Simulation summary

TiGeO4 (P-421m, tetragonal), neutral O vacancy (next to 2 Ge and 1 Ti), supercell of 24 atoms by HSE → calculated largest energy gap near the Fermi level 1.701 eV, calculated E_LUMO − E_HOMO 1.701 eV